Simulation summary

YMn2GeC (Cmcm)
functional: r2SCAN
log-log slope of magnetic moment versus volume: 1.61
bulk modulus under hydrostatic loading: 95.4 GPa